[LAK on r²SCAN geometries] amorphous InGaZnO4 (cooled at 3 K/ps), Zn atom (bonded to 5 O; to 4 O without the defect; 2.47 Å from the defect) at interstitial H (charge -1; as a hydroxyl; nearest metals Ga at 2.4 Å, Ga at 2.4 Å, Zn at 2.5 Å, In at 3.1 Å and In at 3.2 Å) (remark: such values missed their lab check; a learned potential made the glass; metals trap two of the electrons, and in HSE06 such forms are almost never as stable as charge +1; includes a lasting rearrangement of the glass): quadrupole coupling C_Q of ⁶⁷Zn = 15.6 MHz
[r²SCAN] amorphous 1:1:2 indium-gallium-zinc oxide, Zn atom (bonded to 4 O; 3.91 Å from the defect) at an O vacancy holding one H (charge +1; as H on metal; the missing O was bonded to 1 In, 1 Ga and 2 Zn; nearest metals In at 2.0 Å, Zn at 2.3 Å, Zn at 2.4 Å, Ga at 2.7 Å and Zn at 3.5 Å) (remark: such values missed their lab check; a learned potential made the glass; includes a lasting rearrangement of the glass): quadrupole coupling C_Q of ⁶⁷Zn = 11.3 MHz, field-gradient asymmetry η = 0.79
[HSE06 on r²SCAN geometries] amorphous In-Zn oxide (In:Zn = 1:2), Zn atom (bonded to 4 O; 3.43 Å from the defect) at an O vacancy holding one H (charge +1; as H on metal; the missing O was bonded to 2 In and 2 Zn; nearest metals Zn at 2.0 Å, Zn at 2.1 Å, In at 2.1 Å, In at 2.4 Å and Zn at 3.4 Å) (remark: such values missed their lab check; a learned potential made the glass; the sign means little, as η is near 1): quadrupole coupling C_Q of ⁶⁷Zn = -17.3 MHz
[LAK on r²SCAN geometries] amorphous 1:3:6 indium-gallium-zinc oxide, Zn atom (bonded to 4 O at 1.94 to 2.06 Å), quenched, defect-free, sample ID 2 (remark: such values missed their lab check; a learned potential made the glass): quadrupole coupling C_Q of ⁶⁷Zn = 30.8 MHz
[LAK on r²SCAN geometries] amorphous 2:2:1 indium-gallium-zinc oxide, Zn atom (bonded to 6 O; to 5 O without the defect; 2.59 Å from the defect) at interstitial H (charge +1; as a hydroxyl; nearest metals Zn at 2.4 Å, Zn at 2.6 Å, In at 2.7 Å, In at 2.7 Å and In at 2.8 Å) (remark: such values missed their lab check; a learned potential made the glass): quadrupole coupling C_Q of ⁶⁷Zn = -14.8 MHz
[r²SCAN] amorphous 1:1:4 indium-gallium-zinc oxide, Zn atom (bonded to 4 O; 2.87 Å from the defect) at an O vacancy holding two H (charge +2; as one H on metal and a hydroxyl; the missing O was bonded to 1 Ga and 2 Zn; nearest metals Ga at 1.8 Å, Zn at 1.9 Å, Zn at 2.9 Å, Ga at 3.3 Å and Zn at 3.4 Å) (remark: such values missed their lab check; a learned potential made the glass; the sign means little, as η is near 1): quadrupole coupling C_Q of ⁶⁷Zn = 36.2 MHz, field-gradient asymmetry η = 0.93
[LAK on r²SCAN geometries] amorphous 2:1:3 indium-gallium-zinc oxide, Zn atom (bonded to 4 O at 1.96 to 2.05 Å) (the higher in coupling of 2 such), quenched, defect-free, sample ID 2 (remark: such values missed their lab check; a learned potential made the glass): quadrupole coupling C_Q of ⁶⁷Zn = 13.3 MHz
[r²SCAN] amorphous In-Zn-O with In:Zn = 1:5, Zn atom (bonded to 4 O; 3.00 Å from the defect) at interstitial H (charge -1; as H on metal; nearest metals Zn at 1.7 Å, Zn at 1.7 Å, In at 2.7 Å, In at 3.0 Å and Zn at 3.0 Å) (remark: such values missed their lab check; a learned potential made the glass; usually not the lowest form at this charge): quadrupole coupling C_Q of ⁶⁷Zn = 17.4 MHz, field-gradient asymmetry η = 0.57